(0001) surface of β-Si3N4 terminated by NH2 (6.0 nm⁻²) and NH (6.0 nm⁻²), etch step (*N)2(*NH)SiF + HF(g) + MeOH(g) → (*N)2SiF2···*NH2 + CH3OH(g) (HF adding across the Si-N back bond (to *NH), with MeOH as the proton's relay), 1.50 nm² surface cell by HSE06-D3(BJ)//r²SCAN+rVV10 → calculated HOMO–LUMO gap of the thin slab before the step, including surface states 4.30 eV, vacuum-referenced highest occupied eigenvalue of the slab prior to the step -5.05 eV, lowest unoccupied level of the slab relative to the vacuum level before reaction -0.74 eV, calculated electronic gap of the thin product slab (surface states included, no gas-phase products present) 4.29 eV, vacuum-referenced energy of the slab's highest occupied state after reaction and desorption of any volatile product -5.09 eV, lowest unoccupied energy level of the slab relative to vacuum after the reaction step and removal of any gaseous product -0.80 eV
otherwise pristine AlN(10-10) surface, reaction OH* + H* → O* + H2(g) (elimination from an adsorbed fragment; the group's H leaves with the other site's H, and its O atom bonds to that site) at two bonded surface atoms (Al-OH and N-H), 1.23 nm² supercell by HSE06-D3(BJ)//r²SCAN+rVV10 (remark: its k-points omit Γ, so the gap may be too wide) → calculated HOMO–LUMO gap of the thin slab before reaction (including surface states) 4.19 eV, position of the slab's highest filled level on the vacuum scale prior to the reaction step -6.56 eV, slab LUMO energy relative to vacuum before the reaction step -2.37 eV, calculated final-state band gap Eg of the thin slab (with surface states, without any gas-phase product) 4.22 eV, E_HOMO − E_vac of the slab after the reaction step with any gaseous product removed -6.63 eV, slab LUMO energy relative to vacuum after the reaction step (any gaseous product removed) -2.41 eV
α-cristobalite SiO2(101) with 4.9 single silanols per nm², etch step (*CH2)Si(CH3)3 + HF(g) + NH3(g) → *CH3 + NH3(g) + SiF(CH3)3(g) (HF breaking the last Si-C back bond, with NH3 as the proton's relay), 1.63 nm² cell by r²SCAN+rVV10 → calculated HOMO–LUMO gap of the thin slab before the step, including surface states 5.77 eV, calculated electronic gap of the thin product slab (surface states included, no gas-phase products present) 6.58 eV
Ge(100)-(2×1):I with one I per dimer atom, etch step (*Ge)2(*GeI)GeI + H2O(g) → (*Ge)2(*GeI)Ge(OH) + HI(g) (H2O replacing I), 1.28 nm² surface cell by r²SCAN+rVV10 (remark: its k-points omit Γ, so the gap may be too wide) → calculated HOMO–LUMO gap of the thin slab before the step, including surface states 1.13 eV, calculated electronic band gap of the thin slab in the transition structure, with surface states included 0.97 eV, calculated electronic gap of the thin product slab (surface states included, no gas-phase products present) 1.11 eV
Si(110), with one F on each top Si atom, etch step (*Si)SiF3 + H2O(g) → *SiH + SiF3(OH)(g) (H2O breaking the last Si-Si back bond; once the site has reacted with 2 F2), 1.25 nm² cell by HSE06-D3(BJ)//r²SCAN+rVV10 (remark: its k-points omit Γ, so the gap may be too wide) → calculated HOMO–LUMO gap of the thin slab before the step, including surface states 2.46 eV, vacuum-referenced highest occupied eigenvalue of the slab prior to the step -7.44 eV, lowest unoccupied level of the slab relative to the vacuum level before reaction -4.97 eV, calculated electronic band gap of the thin slab in the transition structure, with surface states included 2.31 eV
bare α-Al2O3(0001), reaction AlMe2(OiPr) → AlMe(OiPr)* + Me* (dissociative adsorption), 1.37 nm² cell by HSE06-D3(BJ)//r²SCAN+rVV10 → calculated HOMO–LUMO gap of the thin slab before reaction (including surface states) 6.16 eV, position of the slab's highest filled level on the vacuum scale prior to the reaction step -7.44 eV, slab LUMO energy relative to vacuum before the reaction step -1.28 eV, calculated gap between the highest occupied and lowest unoccupied levels of the thin slab bearing the adsorbed products (surface states included) 5.88 eV
hydroxylated m-HfO2(-111) surface with 2.3 nm⁻² terminal and 2.3 nm⁻² bridging OH, reaction O-H* + InCp → O-In* + CpH (first ligand exchange), 1.31 nm² supercell by HSE06-D3(BJ)//r²SCAN+rVV10 → calculated HOMO–LUMO gap of the thin slab before reaction (including surface states) 5.93 eV, position of the slab's highest filled level on the vacuum scale prior to the reaction step -7.75 eV, slab LUMO energy relative to vacuum before the reaction step -1.82 eV